| Crystal | Case | Functional | Remark | Tilt of the tails from the surface normal [degrees] |
|---|---|---|---|---|
| bare monoclinic ZrO2(-111) substrate | ordered monolayer of the carboxylic acid C12H22O2 (R-COOH → RCOO* + H*, R = undec-10-enyl, H* on a surface anion), 2.25 molecules/nm², 1 per cell | rev-vdW-DF2 | this kind of calculation missed its lab check; such tilts were far too large | 69 |